Simulation summary

We ran HSE06 on the Ga2SSeTe (010) surface [Cc] (d_slab = 10.3 Å) and found that its E_vac − E_CBM is 4.07 eV.
We ran HSE06 on the Sn2GeSe3 (11-20) surface [P3m1] (d_slab = 4.1 Å) and found that its E_vac − E_CBM is 3.54 eV.
When the HgZn4STe4 (11-20) surface [R3m] (d_slab = 8.5 Å) is calculated with EV93, the E_vac − E_CBM is 3.28 eV.
When the WTiO4 (100) surface [P2_12_12] (d_slab = 9.3 Å) is calculated with r2SCAN, the E_vac − E_CBM is 5.14 eV.
When the Ca2ZnO3 (110) surface [Cmc2_1] (d_slab = 11.2 Å) is calculated with HSE06 (remark: doubtful: the cells may differ in a second way, such as a distortion that only some of them made, so their differences needn't come from the stated change), the E_vac − E_CBM is 1.31 eV.
When the (010) surface of YAsS [Pnma] (7.5 Å film) is calculated with HSE06, the E_vac − E_CBM is 4.21 eV.
We ran SOGGA on the Mg2Zn3Se4Te (11-20) surface [R3m] (d_slab = 8.2 Å) and found that its E_vac − E_CBM is 3.64 eV.
We ran r2SCAN+rVV10 on a two-dimensional crystal of Sn2SSe [Pmc2_1] (thickness of 4 layers) (remark: doubtful) and found that its E_vac − E_CBM is 3.81 eV.
When a two-dimensional crystal of ScSeCl [Pmmn] (thickness of 2 layers) is calculated with r2SCAN+D3(BJ), the E_vac − E_CBM is 4.62 eV.
We ran vdW-DF2 on the Cd4ZnSTe4 (11-20) surface [R3m] (d_slab = 8.9 Å) and found that its E_vac − E_CBM is 4.43 eV.
We ran optB86b-vdW on the InAlAsSb (110) surface [Pmn2_1] (d_slab = 11.2 Å) and found that its E_vac − E_CBM is 4.10 eV.
When the YPdAs (100) surface [Pnma] (d_slab = 10.4 Å) is calculated with HISS+SOC, the E_vac − E_CBM is 2.29 eV.
When the Ag2SiSe3 (010) surface [P2_1/c] (d_slab = 3.4 Å) is calculated with r2SCAN+rVV10, the E_vac − E_CBM is 3.53 eV.
We ran HSE06+D3(BJ) on a two-dimensional crystal of RuI3 [P-31m] (thickness of 2 layers) (remark: doubtful) and found that its E_vac − E_CBM is 4.98 eV.
When the AgSbS2 (001) surface [P2/c] (d_slab = 16.2 Å) is calculated with mTASK, the E_vac − E_CBM is 3.18 eV.
We ran PBEsol on the InGa2As3 (110) surface [C222_1] (d_slab = 11.0 Å) and found that its E_vac − E_CBM is 3.88 eV.